Computed values

| formula | theory | remark | n(1550 nm) |
|---|---|---|---|
| non-crystalline Se55Ag24Si21 | r2SCAN with HSE06's shift | a learned potential made the glass | 2.547 |
| non-crystalline Ge40Se38Te22 | r2SCAN with HSE06's shift | a learned potential made the glass | 3.586 |
| non-crystalline Se53Ag24Sb13Si10 | r2SCAN with HSE06's shift | a learned potential made the glass | 3.056 |
| non-crystalline Se57Sb38Ge5 | r2SCAN with HSE06's shift | a learned potential made the glass | 3.370 |
| non-crystalline Se57Ge31Sb12 | r2SCAN with HSE06's shift | a learned potential made the glass | 3.107 |
| non-crystalline Se59S21As14Si6 | r2SCAN with HSE06's shift | a learned potential made the glass | 2.438 |
| non-crystalline Te53Ge40S7 | r2SCAN with HSE06's shift | a learned potential made the glass | 4.327 |
| non-crystalline Se48Ge39Te13 | r2SCAN with HSE06's shift | a learned potential made the glass | 3.112 |
| non-crystalline Se76Ge19Te5 | r2SCAN with HSE06's shift | a learned potential made the glass | 2.589 |
| non-crystalline Se81Ga19 | r2SCAN with HSE06's shift | a learned potential made the glass | 2.673 |
| non-crystalline As33Sb28Se23S16 | r2SCAN with HSE06's shift | a learned potential made the glass | 3.453 |
| non-crystalline Te50Ga30Si13Ge7 | r2SCAN with HSE06's shift | a learned potential made the glass | 3.526 |
| amorphous Ge31Te48Se21 | r2SCAN with HSE06's shift | a learned potential made the glass | 3.721 |
| non-crystalline Ge44Se31Sb25 | r2SCAN with HSE06's shift | a learned potential made the glass | 4.475 |
| non-crystalline Te88Ga12 | r2SCAN with HSE06's shift | a learned potential made the glass | 4.526 |
| non-crystalline Te62S22Si16 | r2SCAN with HSE06's shift | a learned potential made the glass | 3.793 |
| non-crystalline Te43As29Si16Sb12 | r2SCAN with HSE06's shift | a learned potential made the glass | 3.789 |
| non-crystalline Se83S12Sn5 | r2SCAN with HSE06's shift | a learned potential made the glass | 2.601 |
| non-crystalline Te39Sb30Ge16Se15 | r2SCAN with HSE06's shift | a learned potential made the glass | 4.760 |
| amorphous Ga30Ge20Te50 | r2SCAN with HSE06's shift | a learned potential made the glass | 3.979 |
| non-crystalline Se49Ge40Sb11 | r2SCAN with HSE06's shift | a learned potential made the glass | 3.504 |
| non-crystalline Se93As7 | r2SCAN with HSE06's shift | a learned potential made the glass | 2.621 |
| non-crystalline S55Sb19Te18Ge8 | r2SCAN with HSE06's shift | a learned potential made the glass | 2.842 |
| non-crystalline Se39As34Ga27 | r2SCAN with HSE06's shift | a learned potential made the glass | 3.038 |